CpH adsorbed on bare CoSi2(111), ending in a Si-Co-Si trilayer, coverage 0.91 per nm², intact | vdW-DF2 (remark: the slab relaxes otherwise than in r2SCAN+rVV10; may include a relaxation of the slab itself) | shortest bond from adsorbate C to surface Si 2.02 Å
CH3C(CH)NCHCH adsorbed on Ni/Si-terminated NiSi(010) (axes b < a < c) | rev-vdW-DF2 | shortest bond from adsorbate C to surface Si 1.86 Å | shortest bond from adsorbate N to surface Si 1.81 Å | longest C-C bond length within the adsorbate 1.50 Å | longest C-N bond length within the adsorbate 1.41 Å